{"formula": "ZrCo3As2", "sg": "C2/m, #12", "xc": "DFT-r2SCAN", "formation energy [eV/atom]": -0.46}
{"formula": "La3Ge2Cl", "sg": "Immm, #71", "xc": "DFT-r2SCAN", "formation energy [eV/atom]": -1.41}